Computed values

orthorhombic Nb$_2$TiBa$_2$Cs$_2$O$_{10}$ (space group Cmcm, #63), temperature: 300 | r²SCAN | κ$_{ph}$ ∥ c (300 K, BTE, r2SCAN): 0.98 W/(m·K)